We ran r2SCAN+rVV10 on a free-standing (110) film of 6 cation layers cut from tetragonal (P42/nmc) HfO2 (indexed on a 3.6 × 3.6 × 5.2 Å cell, at -1.5% biaxial strain, bare) (remark: not checked against measurements) and found that its energy of the equally strained parent crystal relative to the unstrained bulk monoclinic (P21/c) phase is 150.6 meV per cation.

When an isolated slab with 6 metal-atom layers built from bulk P42/nmc ZrO2 in the (110) orientation (Miller indices referred to a 3.6 × 3.6 × 5.2 Å cell, under -3% biaxial strain, clean surfaces) is calculated with LDA on r2SCAN+rVV10 geometries (remark: not checked against measurements), the energy of the equally strained parent crystal relative to the unstrained bulk monoclinic (P21/c) phase is 69.0 meV per cation.